## bare TiC(100) versus amorphous SiO2 with 4.1 OH per nm², initial uptake of tricarbonyl(trimethylenemethane)ruthenium with no inhibitor, precursor at 10 Pa
transition-state theory on optB88-vdW//r2SCAN+rVV10 (no better than guessing on published processes) results
remark: r2SCAN+rVV10 missed its lab check on sticking probabilities; first steps on ideal surfaces, not a film's selectivity; one patch of a glass that a learned potential made; the limits are for a further step that takes 1 s or no time; the reference surface relaxed to a lower form; the slab has a lower form; this approach missed its lab check on selectivity; uptake on TiC(100) may be too low
lower limit of log10 of the uptake rate on TiC(100) over that on SiO₂ at 150 °C: 2.1
lower limit of log10 of the uptake rate on TiC(100) over that on SiO₂ at 250 °C: 1.3
lower limit of log10 of the uptake rate on TiC(100) over that on SiO₂ at 350 °C: -0.2
log10 of the TiC(100)/SiO₂ uptake rate ratio, upper limit, at 150 °C: 4.6
log10 of the TiC(100)/SiO₂ uptake rate ratio, upper limit, at 250 °C: 5.5
log10 of the TiC(100)/SiO₂ uptake rate ratio, upper limit, at 350 °C: 6.4